Task: estimate the r²SCAN result for CrB-type VB (space group Cmcm).
Answer: heat of formation -0.9 eV/atom
Measurements on it find a formation enthalpy of -138.49 kJ/mol (298 K).